{"compound": "PbHgCl4", "space_group": "I41/a", "method": "HSE06+D3", "E_f [eV atom⁻¹]": -1.0}
{"compound": "KB3O5", "space_group": "P1", "system": "no spin", "method": "r²SCAN+rVV10", "E_f [eV atom⁻¹]": -2.6, "expt.": "K2B6O10 (phase not stated): formation enthalpy = -1107.4 kcal/mol (polycrystal, 298 K, solution calorimetry)"}
{"compound": "(CH4O)(Cl2)", "space_group": "P2_1, monoclinic", "method": "r2SCAN", "E_f [eV atom⁻¹]": -0.4}
{"compound": "Au2TlI3", "space_group": "P-42_1m, tetragonal", "method": "r²SCAN+rVV10", "E_f [eV atom⁻¹]": -0.2}